Simulation summary

BiS4SbSeSn2 (Cm) was studied in PET-OMAD-S+D3(BJ) (machine-learned potential), where its VRH shear modulus G equals 19.89 GPa, its Hill-averaged Young's modulus equals 52.50 GPa, its max. Γ phonon freq. (computed cell) equals 237.7 cm⁻¹, its E_mix (ref. Sn2BiSbSe5 and Sn2BiSbS5, both Cm) equals 0.038 meV per atom, its Poisson's ratio (Voigt–Reuss–Hill average) equals 0.320 and its longitudinal sound velocity v_l (polycrystalline) equals 3.579 km/s.
Within hybrid DFT (HSE06), Au3Ga2Y (C2/m) (remark: doubtful: it includes the strain energy of another functional's geometry) is found to have an E_form of -0.58 eV per atom.
A15 Mo3Pt (Pm-3n) was studied in PBEsol+DMFT, where its largest persistent d-electron local moment in the paramagnet equals 0.141 μ_B and its maximum instantaneous local moment of a d shell equals 1.778 μ_B.
Within r2SCAN+rVV10, a (0001)-oriented Co9MoTa2 surface (P-3m1) (6.2 Å film) is found to have a magnetic moment of 0.74 μB/atom.
Within r2SCAN+D3(BJ)-ATM, RbNaCdO2 (C2/c) is found to have a volume of 17.7 A^3/atom.
K substituting for Rb in Cs3RbCu2As2 (Pm) (1 in 4) was studied in r2SCAN0, where its calculated maximum bandgap in the neighbourhood of the Fermi energy equals 2.409 eV and its calculated HOMO-LUMO energy gap ΔE_HL equals 2.409 eV.
A neutral magnesium antisite on the tin site in Au2MgSn (P4/mmm) (32-atom cell) was studied in HISS, where its DOS within ~0.4 eV of E_F equals 0.267 states/eV per atom.
Within DFT (r2SCAN), Ca4Pt2Pd (R-3m) is found to have a volume of 24.0 A^3/atom.
A (101)-oriented slab of Ir2MgTi2 (about 11 Å thick (on the ordered crystal's own axes), with Rh for the outermost Ir) was studied in hybrid DFT (HSE06), where its calculated band gap E_g equals 0.00 eV.
Within HSEsol, Li2O3Ta (C2/m) is found to have a calculated maximum bandgap in the neighbourhood of the Fermi energy of 2.781 eV and a calculated HOMO-LUMO energy gap ΔE_HL of 1.389 eV.
a (010)-oriented N2S2Sr5 surface (C2/m) (7.3 Å film) was studied in HISS, where its electron affinity (EA) equals 1.88 eV.
Within hybrid DFT (HSE06), a (100)-oriented LaN3NbZr surface (P2_1/m) (11.2 Å film) is found to have a DOS within ~0.2 eV of E_F of 0.301 states/eV per atom.
Within hybrid DFT (HSE06), Nb2TiVS5O3 (Cm) (remark: doubtful: it includes the strain energy of another functional's geometry) is found to have an E_form of -1.67 eV per atom.
Sb substituting for Sn (site 2 of 2) in Sn4GeSe10 (P-3m1) (1 in 12) was studied in rVV10, where its DOS within ~0.4 eV of E_F equals 0.304 states/eV per atom.
A neutral Y vacancy in YScTl2Te4 (P2/m) (32-atom cell, from the pure elements) was studied in DFT-PBEsol, where its formation energy equals 5.07 eV.
a (010)-oriented Cd3S2Te surface (Imm2) (19.3 Å film) was studied in hybrid DFT (HSE06), where its mean nearest-neighbor separation equals 2.569 Å, its slab thickness d between the centres of the outermost atoms equals 17.59 Å and its minimum interatomic distance equals 2.478 Å.